First-principles data

Q: What does r²SCAN+rVV10 give for IrTe2 in C2/m?
A: The density is 10.37 g/cm³, the energy above competing phases is -59 meV/atom, the cohesive energy is 4.54 eV/atom and the states at Fermi level is 0.17 per eV per atom.
When IrTe2 (P-3m1) is measured, the density is 10.3 g/cm³ (X-ray density).

Task: estimate the DFT-r2SCAN result for rhombohedral InCu5Ca in R-3m.
Answer: density 7.25 g/cm³, energy above competing phases 14 meV/atom, cohesive energy 3.58 eV/atom and states at Fermi level 0.38 per eV per atom